DFT (r2SCAN) run on 3C-CSi in F-43m, iron-on-silicon substitution, -1 charge state with 5 unpaired e⁻ finished: onsite force constant Φii of the iron atom along any direction = 17.5 eV/Å²